Calculated properties

* rhombohedral YBiSe3 in R3m, no. 160: r²SCAN+rVV10 density 6.21 g/cm³, energy above competing phases 36 meV/atom, cohesive energy 4.27 eV/atom
* monoclinic LiSrCaMg2AlN4 in P2/m, no. 10: r2SCAN density 3.43 g/cm³, energy above competing phases 22 meV/atom, cohesive energy 4.20 eV/atom
* trigonal Li2Pd2In in P-3m1, no. 164: r²SCAN+rVV10 density 6.28 g/cm³, energy above competing phases 154 meV/atom, cohesive energy 3.33 eV/atom, states at Fermi level 0.36 per eV per atom
* orthorhombic Hf11Au6N6 in Cmcm, no. 63: r2SCAN density 15.37 g/cm³, energy above competing phases 37 meV/atom, cohesive energy 6.45 eV/atom, states at Fermi level 0.37 per eV per atom
* Ag7Mn6PoF42 in P-1: r²SCAN+U density 4.65 g/cm³, energy above competing phases 14 meV/atom
* LiFeIr3Al in P3m1: r2SCAN density 14.27 g/cm³, energy above competing phases 35 meV/atom, cohesive energy 5.70 eV/atom, states at Fermi level 0.31 per eV per atom
* tetragonal Sr3AlO4F in I4/mcm, no. 140: r²SCAN+rVV10 density 4.92 g/cm³, energy above competing phases -31 meV/atom, cohesive energy 5.83 eV/atom
* KTa7Mo2C9 in P4/mmm: r2SCAN density 11.46 g/cm³, cohesive energy 7.58 eV/atom, states at Fermi level 0.513 per eV per atom
* monoclinic KBa2Mo2ReO12 in C2/c, no. 15: r2SCAN density 4.87 g/cm³, energy above competing phases 6 meV/atom, cohesive energy 5.73 eV/atom
* monoclinic La3Ga2Se7 in P21, no. 4: r²SCAN+rVV10 density 5.86 g/cm³, energy above competing phases 0 meV/atom, cohesive energy 4.87 eV/atom
* Ag2Rh2O7 in Fd-3m: SCAN density 7.11 g/cm³, states at Fermi level 0.46 per eV per atom
* trigonal La3Ag4Zn2As6 in P31m, no. 157: r2SCAN density 6.91 g/cm³, energy above competing phases 34 meV/atom, cohesive energy 3.67 eV/atom, states at Fermi level 0.31 per eV per atom
* hexagonal Ti3CrC4 in P63/mmc, no. 194: r2SCAN density 5.26 g/cm³, energy above competing phases 18 meV/atom, cohesive energy 6.72 eV/atom, states at Fermi level 0.08 per eV per atom
* HfZrNi2 in Amm2: r2SCAN density 9.89 g/cm³, energy above competing phases 1 meV/atom, cohesive energy 5.82 eV/atom, states at Fermi level 0.50 per eV per atom
* Th2Ta4Al7 in R-3m: r2SCAN density 9.45 g/cm³, energy above competing phases 98 meV/atom, cohesive energy 5.60 eV/atom, states at Fermi level 0.56 per eV per atom
* orthorhombic Cu5MnSe4 in Imma, no. 74: r2SCAN density 6.18 g/cm³, energy above competing phases 28 meV/atom, cohesive energy 3.58 eV/atom, states at Fermi level 0.49 per eV per atom
* NaBaZrSbO6 in P42/mmc: r2SCAN density 5.77 g/cm³, energy above competing phases 11 meV/atom, cohesive energy 5.52 eV/atom
* Fe5Ni7 in C2/m: r2SCAN density 8.61 g/cm³, energy above competing phases 32 meV/atom, cohesive energy 4.74 eV/atom, states at Fermi level 0.55 per eV per atom
* triclinic MgCoO3 in P-1, no. 2: r²SCAN+U density 4.65 g/cm³, energy above competing phases 97 meV/atom
* αII-oxovanadium(V) phosphate: r2SCAN density 3.37 g/cm³, energy above competing phases -73 meV/atom, cohesive energy 5.61 eV/atom
* tetragonal Hg2CdZn2Be3Te8 in P-4, no. 81: r²SCAN+rVV10 density 6.30 g/cm³, energy above competing phases 16 meV/atom, cohesive energy 2.76 eV/atom
* Ba5Bi3O in I4/mcm: r²SCAN+rVV10 density 6.40 g/cm³, energy above competing phases 4 meV/atom, cohesive energy 3.99 eV/atom
* triclinic Ni5Si3 in P-1, no. 2: r2SCAN density 7.06 g/cm³, energy above competing phases 20 meV/atom, cohesive energy 5.14 eV/atom, states at Fermi level 0.45 per eV per atom
* monoclinic MgRu4Ga11 in P2/m, no. 10: r2SCAN density 7.03 g/cm³, energy above competing phases 32 meV/atom, cohesive energy 3.99 eV/atom, states at Fermi level 0.26 per eV per atom
* CsThRu4As4 in P4/mmm: r2SCAN density 8.22 g/cm³, energy above competing phases 50 meV/atom, cohesive energy 4.95 eV/atom, states at Fermi level 0.61 per eV per atom
* tetragonal Ta2WAu in P4/nmm, no. 129: r2SCAN density 17.97 g/cm³, energy above competing phases 37 meV/atom, cohesive energy 6.94 eV/atom, states at Fermi level 0.40 per eV per atom
* hexagonal LaPt4Hg in P63mc, no. 186: r2SCAN density 16.26 g/cm³, energy above competing phases 119 meV/atom, cohesive energy 5.26 eV/atom, states at Fermi level 0.82 per eV per atom
* orthorhombic Li3TiTaSi2O10 in Cmme, no. 67: PBEsol density 4.25 g/cm³, energy above competing phases 35 meV/atom
* tetragonal Ni2FeSb in P4/nmm, no. 129: r2SCAN density 7.86 g/cm³, energy above competing phases 148 meV/atom, cohesive energy 4.16 eV/atom, states at Fermi level 0.61 per eV per atom
* CuPN2 in I-42d: r2SCAN density 5.32 g/cm³, energy above competing phases 16 meV/atom, cohesive energy 4.48 eV/atom
* trigonal CsSc2ThTe2 in P-3m1, no. 164: r2SCAN density 5.93 g/cm³, energy above competing phases 352 meV/atom, cohesive energy 3.86 eV/atom, states at Fermi level 0.79 per eV per atom
* tetragonal CoSi2 (cobalt disilicide) in P4/mmm, no. 123: r2SCAN density 5.11 g/cm³, cohesive energy 4.93 eV/atom, states at Fermi level 0.238 per eV per atom; vs measured: CoSi2 (CaF2 type, Fm-3m): density 4.92 g/cm³; CoSi2 (Fm-3m): cohesive energy 341.1 kcal/mol (latent heat of sublimation)